Computed values

We ran DFT (r2SCAN) on interstitially incorporated Mo in amorphous Ge2As3Se5 (charge state +2, EF at midgap, averaged over the lowest-energy site of each cell) (remark: not checked against measurements; a learned potential made the glass; the guest binds to a flaw of the glass in some cells) and found that its solution energy relative to bulk Mo is 1.37 eV and its solution energy relative to a free molybdenum atom is -4.25 eV.